Calculated properties

AM05 run on trigonal NaCu4Se2S2 (P3m1) (remark: doubtful: it includes the strain energy of another functional's geometry) finished: mixing enthalpy with respect to P-3m1 NaCu4S4 and P-3m1 NaCu4Se4 = 12.69 meV/atom